First-principles data

hybrid DFT (HSE06) predicts that a (11-20)-oriented surface of cesium beryllium phosphide (Cs4BeP2) in R-3m, No. 166 (14.9 Å thick film) has an electron affinity (EA) of 1.4 eV.

mBEEF predicts that a 2D sheet of mercury bromide (HgBr2) in P-3m1, No. 164 (N = 3 layers) has an electron affinity (EA) of 5.3 eV.

In experiments on CdTe (zinc blende, F-43m), the electron affinity is 4.28 eV (300 K). hybrid DFT (HSE06) predicts that a (001)-oriented surface of cadmium telluride (CdTe) in P42/mnm, No. 136 (11.5 Å thick film) has an electron affinity (EA) of 3.6 eV.

SCAN gives a (100)-oriented surface of rubidium sodium oxide (RbNaO) in P4/nmm, No. 129 (10.1 Å thick film) an electron affinity (EA) of 1.2 eV.